r2SCAN predicts that the (100) surface of Cs12Au6Sn (Im-3) (remark: on (100), next to Cs and Sn) has a H$_{2}$ dissociation barrier starting from the gas-phase molecule at the r2SCAN level of 0.495 eV, a r2SCAN energy of H$_{2}$ fragments coadsorbed on neighboring sites of -0.48 eV and a r2SCAN TS energy for H$_{2}$ dissociation relative to the gas-phase molecule and clean surface of 0.49 eV.

r2SCAN predicts that the N4 O2 Zr9(11$\bar{2}$3) surface (P$\bar{3}$c1) (remark: on (11−23), with the saddle 0.39 eV below the gas) has a H$_{2}$ dissociation barrier starting from the gas-phase molecule at the r2SCAN level of 0 eV.

r2SCAN gives the Cu1 Er1 Sb2(102) surface (P4/nmm) (remark: on (102), nearest to Er and Sb) a H$_{2}$ dissociation barrier starting from the gas-phase molecule at the r2SCAN level of 0.47 eV, a ΔE‡_diss(H$_{2}$*, r²SCAN) of 0.66 eV, a r2SCAN TS energy for H$_{2}$ dissociation relative to the gas-phase molecule and clean surface of 0.47 eV and a r2SCAN energy of H$_{2}$ fragments coadsorbed on neighboring sites of 0.17 eV.

r2SCAN predicts that the Cu1 In1 Mg2 Se4(102) surface (I$\bar{4}$2m) (remark: on (102), next to In and Se) has a H$_{2}$ dissociation barrier starting from the gas-phase molecule at the r2SCAN level of 0.833 eV, a ΔE‡_diss(H$_{2}$*, r²SCAN) of 0.96 eV, a r2SCAN TS energy for H$_{2}$ dissociation relative to the gas-phase molecule and clean surface of 0.83 eV and a r2SCAN energy of H$_{2}$ fragments coadsorbed on neighboring sites of 0.26 eV.

r2SCAN gives the Ba3 O8 Ti3(001) surface (P4/mmm) (remark: on (001), next to Ba, O and Ti) a H$_{2}$ dissociation barrier starting from the gas-phase molecule at the r2SCAN level of 0.34 eV, a ΔE‡_diss(H$_{2}$*, r²SCAN) of 0.48 eV, a r2SCAN TS energy for H$_{2}$ dissociation relative to the gas-phase molecule and clean surface of 0.34 eV and a r2SCAN energy of H$_{2}$ fragments coadsorbed on neighboring sites of -0.42 eV.

r2SCAN gives the (001) surface of CuIn3P2Te2 (P-4m2) (remark: on (001), next to Cu and Te) a H$_{2}$ dissociation barrier starting from the gas-phase molecule at the r2SCAN level of 1.864 eV, a r2SCAN energy of H$_{2}$ fragments coadsorbed on neighboring sites of 1.83 eV and a r2SCAN TS energy for H$_{2}$ dissociation relative to the gas-phase molecule and clean surface of 1.86 eV.

r2SCAN gives the Cu3 Er2 In5(010) surface (Cmc2$_{1}$) (remark: on (010), next to Er and In) a H$_{2}$ dissociation barrier starting from the gas-phase molecule at the r2SCAN level of 0.524 eV, a ΔE‡_diss(H$_{2}$*, r²SCAN) of 0.64 eV, a r2SCAN TS energy for H$_{2}$ dissociation relative to the gas-phase molecule and clean surface of 0.52 eV and a r2SCAN energy of H$_{2}$ fragments coadsorbed on neighboring sites of 0.01 eV.

r2SCAN gives the (131) surface of Ba5ScO6 (C2/m) (remark: on (131), next to Ba and O) a H$_{2}$ dissociation barrier starting from the gas-phase molecule at the r2SCAN level of 0.228 eV, a r2SCAN energy of H$_{2}$ fragments coadsorbed on neighboring sites of 0.03 eV and a r2SCAN TS energy for H$_{2}$ dissociation relative to the gas-phase molecule and clean surface of 0.23 eV.